GeRu3Si2Ta3 [P-62m, no. 189] was studied in LAK (remark: doubtful: it includes the strain energy of another functional's geometry), where its formation energy equals -0.6 eV/atom.
Al2CFe2La2 [C2/m, no. 12] was studied in DFT-LDA (remark: doubtful: it includes the strain energy of another functional's geometry), where its formation energy equals -0.3 eV/atom.
MgS3Y2 [P-3m1, no. 164] was studied in hybrid DFT (HSE06) (remark: doubtful: it includes the strain energy of another functional's geometry), where its formation energy equals -2.0 eV/atom.
ErO8P2Sc [I-4m2, no. 119] was studied in r2SCAN+rVV10 (remark: doubtful: it includes the strain energy of another functional's geometry), where its formation energy equals -3.3 eV/atom.
CdPb4S2Te3 [Cm, no. 8] was studied in DFT (r2SCAN), where its formation energy equals -0.5 eV/atom.
Hg2Mg3SSe5Zn [Cm, no. 8] was studied in DFT (PBEsol), where its formation energy equals -0.8 eV/atom.
Se4Te2Zr3 [C2/m, no. 12] was studied in rVV10, where its formation energy equals -1.2 eV/atom.
Within MACE-MPA-0 (machine-learned potential), NiSnSb [Pmn21] (remark: doubtful: it relaxed to a cell whose proportions differ from the given one's by over 8%) is found to have a formation energy of -0.2 eV/atom.
Within DFT (PBEsol), Pb3S2Se2Sn [P4/mmm, no. 123] is found to have a formation energy of -0.5 eV/atom.
L21 AlCu2Sc was studied in AM05, where its formation energy equals -0.4 eV/atom.
C2GaGeV4 [P-6m2, no. 187] was studied in PET-MAD-S 1.6 (machine-learned potential), where its formation energy equals -0.6 eV/atom.
BaCaCu2Si2 [P-3m1] was studied in AM05, where its formation energy equals -0.3 eV/atom.